Computed values

Al,Si-codoped polar orthorhombic (Pca2_1) HfO2 with Al on 6.25% and Si on 3.12% of the cation sites and compensating vacancies on 1.56% of the O sites, σ = 0, Hf29Al2SiO63 SQS (one configuration), monodomain, direction 1 = longest axis, direction 3 = +P defined from the fluorite structure by DFT-LDA (remark: not checked against measurements) → clamped-film piezoelectric coefficient d33,f along c -3.93 pm/V
an isolated pair of neutral Te and Xe atoms, lowest electronic state found, relative to the separate atoms by scalar-relativistic LDA (remark: not checked against measurements) → energy relative to the separated atoms at R = 1.4 Å 72.69 eV, energy relative to the separated atoms at R = 1.5 Å 50.77 eV, energy relative to the separated atoms at R = 1.6 Å 35.21 eV, energy relative to the separated atoms at R = 1.8 Å 16.36 eV, energy relative to the separated atoms at R = 2 Å 7.113 eV, energy relative to the separated atoms at R = 2.2 Å 2.779 eV
amorphous In-Ga-Zn oxide (In:Ga:Zn = 1:2:1), In atom (bonded to 6 O at 2.10 to 2.42 Å), defect-free, quenched sample 3 by HSE06 on r2SCAN geometries (remark: such values missed their lab check, which had only other elements; a learned potential made the glass; the sign means little, as η is near 1) → ¹¹⁵In nuclear quadrupole coupling constant (C_Q) 100 MHz
amorphous In-Ga-Zn oxide (In:Ga:Zn = 2:1:2), Zn atom (bonded to 5 O at 1.96 to 2.46 Å), defect-free, quenched sample 3 by r2SCAN with semicore states (remark: such values missed their lab check; a learned potential made the glass) → C_Q (e²qQ/h) of ⁶⁷Zn 18.9 MHz